Simulation summary

Q: What does PBEsol ΔSCF on r2SCAN+rVV10 geometries give for an F atom (bonded to Si; accepting an H bond from N) of intact adsorbed SiF4 on aminated monoclinic HfO2(001) slab with 3.8 NH2 and 3.8 OH per nm², both in bridge sites (areal coverage of 0.95 per square nanometer) (remark: not checked against measurements; the surface is metastable, as it has a lower form)?
A: The ΔBE(F 1s) vs. F bonded to Si in SiF4(g) is -3.75 eV.